Calculated properties

monoclinic (P21/c) ZrO<sub>2</sub> with Al on 6.25% and Ce on 3.12% of cation sites and compensating vacancies on 1.56% of O sites (zero external stress, random alloy modelled by one Zr<sub>29</sub>Al<sub>2</sub>CeO<sub>63</sub> SQS) was studied in r2SCAN+rVV10, where its β angle equals 99.0 degrees and its crystal volume per cation-sublattice site equals 34.80 Å³. monoclinic (P21/c) Hf0.5Zr0.5O2 with Sb on 6.25% of the cation sites and compensating vacancies on 1.56% of the O sites (stress-free, one quasi-random Hf15Zr15Sb2O63 cell) was studied in r2SCAN+rVV10, where its β angle equals 99.0 degrees and its crystal volume per cation-sublattice site equals 34.94 Å³. HfO<sub>2</sub> with the monoclinic P21/c structure and 3.12% cationic substitution by Sn (zero external stress, random alloy modelled by one Hf<sub>31</sub>SnO<sub>64</sub> SQS) was studied in r2SCAN+rVV10, where its β angle equals 99.2 degrees and its crystal volume per cation-sublattice site equals 34.26 Å³. O-deficient, Cr-doped monoclinic ZrO<sub>2</sub> (P21/c), 12.5% of cation sites holding Cr and 3.12% of O sites empty for charge neutrality (zero external stress, random alloy modelled by one Zr<sub>28</sub>Cr<sub>4</sub>O<sub>62</sub> SQS) was studied in r2SCAN+rVV10, where its β angle equals 98.5 degrees, its crystal volume per cation-sublattice site equals 34.19 Å³ and its total spin moment of the supercell, FM-initialized equals 12 Bohr magnetons. Within r2SCAN+rVV10, monoclinic (P21/c) ZrO<sub>2</sub> with Sc on 3.12% of cation sites and Cl on 1.56% of anion sites (zero external stress, random alloy modelled by one Zr<sub>31</sub>ScO<sub>63</sub>Cl SQS) is found to have a β angle of 99.0 degrees and a crystal volume per cation-sublattice site of 35.04 Å³. Within r2SCAN+rVV10, monoclinic (P21/c) ZrO<sub>2</sub> with Y on 6.25% and Sc on 6.25% of cation sites and compensating vacancies on 3.12% of O sites (zero external stress, random alloy modelled by one Zr<sub>28</sub>Y<sub>2</sub>Sc<sub>2</sub>O<sub>62</sub> SQS) is found to have a β angle of 99.0 degrees and a crystal volume per cation-sublattice site of 35.37 Å³. HfO<sub>2</sub> with the monoclinic P21/c structure and 6.25% cationic substitution by Ti (epitaxial constraint: polar phase (001), biaxial strain -1%, orientation of lowest energy for this phase, 1 SQS, Hf<sub>30</sub>Ti<sub>2</sub>O<sub>64</sub>) was studied in r2SCAN+rVV10, where its β angle equals 98.4 degrees, its crystal volume per cation-sublattice site equals 33.35 Å³ and its (σ<sub>xx</sub> + σ<sub>yy</sub>)/2 with z along the plane normal, tensile positive equals -4.9 GPa. Within r2SCAN+rVV10, monoclinic (P21/c) HfO2 with Gd on 6.25% of the cation sites and Nb on 6.25% of the cation sites (stress-free, one quasi-random Hf28Gd2Nb2O64 cell) is found to have a β angle of 99.1 degrees and a crystal volume per cation-sublattice site of 34.53 Å³. ZrO<sub>2</sub> in the monoclinic P21/c phase (lattice-matched to the polar phase's (101) plane under +3% biaxial strain, in its own preferred orientation by energy) was studied in r2SCAN+rVV10, where its β angle equals 95.6 degrees, its crystal volume per cation-sublattice site equals 33.61 Å³ and its (σ<sub>xx</sub> + σ<sub>yy</sub>)/2 with z along the plane normal, tensile positive equals -6.9 GPa. Within r2SCAN+rVV10, O-deficient, Sc-doped monoclinic Hf<sub>0.5</sub>Zr<sub>0.5</sub>O<sub>2</sub> (P21/c), 12.5% of cation sites holding Sc and 3.12% of O sites empty for charge neutrality (zero external stress, random alloy modelled by one Hf<sub>14</sub>Zr<sub>14</sub>Sc<sub>4</sub>O<sub>62</sub> SQS) is found to have a β angle of 99.3 degrees and a crystal volume per cation-sublattice site of 34.62 Å³. Within r2SCAN+rVV10, Hf<sub>0.25</sub>Zr<sub>0.75</sub>O<sub>2</sub> with the monoclinic P21/c structure and 3.12% cationic substitution by Ge (zero external stress, random alloy modelled by one Zr<sub>24</sub>Hf<sub>7</sub>GeO<sub>64</sub> SQS) is found to have a β angle of 99.0 degrees and a crystal volume per cation-sublattice site of 34.80 Å³. Within r2SCAN+rVV10, O-deficient, Pb-doped monoclinic ZrO<sub>2</sub> (P21/c), 3.12% of cation sites holding Pb and 1.56% of O sites empty for charge neutrality (zero external stress, random alloy modelled by one Zr<sub>31</sub>PbO<sub>63</sub> SQS) is found to have a β angle of 98.8 degrees and a crystal volume per cation-sublattice site of 35.08 Å³. the monoclinic P21/c phase of HfO<sub>2</sub> with 6.25% of its cations replaced by Sr, one adjacent cation plane after another along the c axis of the polar phase, and 3.12% of its O atoms removed for charge neutrality (relaxed lattice, Hf<sub>30</sub>Sr<sub>2</sub>O<sub>62</sub> simulation cell) was studied in r2SCAN+rVV10, where its β angle equals 100 degrees and its crystal volume per cation-sublattice site equals 34.68 Å³. Within r2SCAN+rVV10, the monoclinic P21/c phase of ZrO<sub>2</sub> with 12.5% of its cations replaced by Y, one adjacent cation plane after another along the c axis of the polar phase, and 3.12% of its O atoms removed for charge neutrality (relaxed lattice, Zr<sub>28</sub>Y<sub>4</sub>O<sub>62</sub> simulation cell) is found to have a β angle of 98.8 degrees and a crystal volume per cation-sublattice site of 35.79 Å³. Within r2SCAN+rVV10, ZrO<sub>2</sub> with the monoclinic P21/c structure and 3.12% cationic substitution by Ti (zero external stress, random alloy modelled by one Zr<sub>31</sub>TiO<sub>64</sub> SQS) is found to have a β angle of 99.2 degrees and a crystal volume per cation-sublattice site of 34.86 Å³. Within r2SCAN+rVV10, monoclinic (P21/c) Hf0.5Zr0.5O2 with Sm on 12.5% of the cation sites and compensating vacancies on 3.12% of the O sites (stress-free, one quasi-random Hf14Zr14Sm4O62 cell) is found to have a β angle of 98.7 degrees and a crystal volume per cation-sublattice site of 35.61 Å³.